First-principles data

Calculations on hexagonal Al$_4$SiC$_4$ with derived from AMSET without the carriers' screening of phonons (r2SCAN's bands fitted to HSE06's, with spin-orbit coupling), and from the phonons' Boltzmann equation (r2SCAN+rVV10) yield a peak p-type ZT at 900 K with the lattice thermal conductivity scaled from 300 K of 0.109.
With Boltzmann equation in the hybrid HSE06, with Te's mass set to 79, we obtain for Y$_2$CTe (R$\bar{3}$m) (temperature: 300, mass of: Te, mass: 79.0) (remark: without scattering by electrons; metallic, and in good metals electrons carry most of the heat; the lattice part leaves out scattering by electrons, so may be too high) a BTE-calculated LTC along the b axis at 300 K using the HSE06 hybrid functional with one element assigned a different mass of 6.15 W m⁻¹ K⁻¹ and a κ$_{ph}$ parallel to c at 300 K from the Peierls–Boltzmann equation at the HSE06 level, with one element assigned a different mass of 7.36 W m⁻¹ K⁻¹.
In experiments on Sr2Sn (Pnma), the density is 4.29 g/cm³ (NiSiTi type, X-ray diffraction). Calculations on Sr$_2$Sn (Pnma) with r2SCAN+rVV10 yield a calculated density of 4.33 g cm⁻³, an energy above the convex hull of competing phases of -68 meV/atom and an E$_{coh}$ of 3.22 eV atom⁻¹.
Calculations on NdBr$_2$Cl (Pm) with r2SCAN+rVV10 yield a compression modulus of 38 GPa.